Computed values

Compound  Space group  Case  Method  Remark  Result
surface-hydroxylated bixbyite-structured In₂O₃(111) bearing 3.4 bridge-bonded OH per nm²  -  C atom (in C9H17N2Zr; bonded to 3 H and N; 0.9 Å above the adsorbate-free surface's top heavy atom) of the adsorbed product of the step O-H* + ZrCp(NMe2)3 → O-Zr(C5H5)(NMe2)2* + HNMe2, adsorption density 0.56 nm⁻²  PBEsol ΔSCF on r²SCAN+rVV10 geometries  its lab check passed, but had no case like this; the product may have lower forms  core-level C 1s binding energy (from the vacuum level of the adsorbate-free surface, calibrated to one measured line) 290.24 eV
N adatom on Al/Co-terminated CoAl(110) at an initial O coverage of 14.3 nm⁻²  -  in-plane cell area 0.91 nm²  r²SCAN+rVV10//rev-vdW-DF2  the same calculation in rev-vdW-DF2 missed its lab check on clean surfaces; the surface itself rearranges; the energy of spin polarization is rev-vdW-DF2's; the layer rearranges into a lower form than its reference; an adsorbed state may be short-lived; may include a further rebuilding of the surface; the layer is metastable; the slab's lower magnetic state isn't used  formation energy (against NH3(g) and H2(g)) 0.15 eV
loss of one H atom from adsorbed (CH₃)₂NNH₂ to the Rh(111) surface, leaving CH₃N(CH₂)NH₂* and H*, at a fluorine precoverage of 9.9 atoms per nm²  -  in-plane cell area 1.01 nm²  rev-vdW-DF2  this method missed its lab check on clean surfaces' barriers; any barrier to entering the layer is left out  energy of the transition state relative to the gas-phase reactant -2.70 eV
HfZrO4  Pc  W on Hf's site next to a vacancy of O, an ordered alloy, in its lowest form at each charge  r2SCAN meta-GGA  not checked against measurements  transition level above valence band (+4/+3) 2.34 eV; pressure coefficient of the transition level's height above the valence band (+4/+3) -17 meV/GPa; pressure coefficient of the transition level's depth below the conduction band (+4/+3) 30 meV/GPa
cubic BAs  -  As-on-B antisite (As(B)), spin magnetic moments of 0 and 1 μB in charge states +2 and +1, respectively  HSE06 hybrid DFT  such values missed their lab check  relaxation energy (charge +2, from the geometry of charge +1) 0.07 eV; Huang Rhys factor (charge +2, from the geometry of charge +1) 2.3; effective phonon energy (charge +2, along the +2/+1 configuration coordinate) 33 meV; relaxation energy (charge +1, from the geometry of charge +2) 0.07 eV; Huang Rhys factor (charge +1, from the geometry of charge +2) 2.3; effective phonon energy (charge +1, along the +2/+1 configuration coordinate) 32 meV
bare Mo(110)  -  surface Mo atom (bonded to 10 Mo, and to Cl and W of the adsorbate; 0.1 Å above the adsorbate-free surface's top heavy atom) beside intact adsorbed WOCl4, coverage 0.89 per nm²  r²SCAN+rVV10  partly dissociated, with a bond stretched by over 18%; at best metastable, as a reacted form is lower  shortest bond length Mo-Mo 2.67 Å; longest bond length Mo-Mo 3.18 Å; bond length Mo-Cl (to the adsorbate) 2.60 Å; bond length Mo-W (to the adsorbate) 2.93 Å
Fe  Im-3m  in shear on (110) along [001], other stresses relaxed  DFT (PBEsol)  -  magnetic moment (per 1-atom cell, at 17.5% shear strain) 2.22 μB; magnetic moment (per 1-atom cell, at 21% shear strain) 2.22 μB
uncovered (110) face of tantalum  -  surface Ta atom (bonded to H and 10 Ta, and to N and Si of the adsorbate; 0.2 Å above the adsorbate-free surface's top heavy atom) beside reacted trisilylamine (split into H3NSi3 (on Ta) and 6 × H (on Ta)), adsorption density 0.81 nm⁻²  r²SCAN on r²SCAN+rVV10 geometries  other products may be lower  Bader charge of Ta (ground state) 0.57 e; Bader charge of Ta (with the core hole, counting its charge) -0.15 e
AlN  -  O–Hf defect pair (O(N)–Hf(Al)), charge state -2  r2SCAN meta-GGA  -  Bader charge of Al (one atom 2.0 Å from the defect's centre, the lower in value of 2 sorts there) 2.12 e; Bader charge of Al (one atom 2.0 Å from the defect's centre, the higher in value of 2 sorts there) 2.25 e; Bader charge of Al (one atom 2.5 Å from the defect's centre) 1.35 e; Bader charge of N (one atom 2.5 Å from the defect's centre) -2.23 e; Bader charge of N (one atom 2.7 Å from the defect's centre) -2.40 e; Bader charge of Al (one atom 2.9 Å from the defect's centre) 2.40 e
bare a-Al₂O₃  -  etch step CH3F(g) → CH3 (on 1 O) + F (on 1 Al), with the surface's O-Al and O-Al formed, and O-Al parted (CH3F breaking its C-F bond), simulation cell of 1.11 nm²  RPBE//r²SCAN+rVV10  not checked against measurements; one patch of a glass that a learned potential made  adsorption energy before reaction (negative if bound) -0.38 eV; reaction energy (from the separated reactants to the product) -1.41 eV
α-cristobalite SiO₂(101) surface with 4.9 single silanol groups/nm²  -  reaction O-SiHMe(OEt)* + H2O → O-SiHMe(OH)* + EtOH (co-reactant's ligand exchange; following O-H* + SiHMe(OEt)2 → O-SiHMe(OEt)* + EtOH; the grafted Si is bonded to one O of the surface), in-plane supercell area of 1.63 nm²  RPBE//r²SCAN+rVV10  not checked against measurements  adsorption energy before reaction (negative if bound) -0.35 eV; reaction energy (from the separated reactants to the separated products) -0.17 eV; reaction energy (from the separated reactants to the separated products, at the best site found) -0.27 eV; reaction energy (from the separated reactants to the adsorbed products, before desorption) -0.40 eV; desorption energy of the gaseous product 0.24 eV
Ni₂Al₃  P3̄m1, trigonal  Nb-on-Ni substitution (Nb(Ni))  r2SCAN meta-GGA  not checked against measurements; may not be converged with the cell's size  solution energy (against bulk Nb and bulk Ni) 3.95 eV